{"formula": "RbHf6N7", "sg": "R3m", "xc": "r2SCAN", "bulk modulus [GPa]": 197}
{"formula": "Sc₃Fe₅Co", "sg": "P3̄m1, trigonal", "xc": "r2SCAN", "shear modulus [GPa]": 76, "Young's modulus [GPa]": 190}
{"formula": "YBiMg₆O₉", "sg": "P2₁/m, monoclinic", "xc": "r2SCAN+U", "density [g/cm³]": 4.97}
{"formula": "Zr₇Sn₂N₆", "sg": "P3̄m1, trigonal", "xc": "r2SCAN", "density [g/cm³]": 7.45, "cohesive energy [eV/atom]": 6.59, "states at Fermi level [per eV per atom]": 0.333}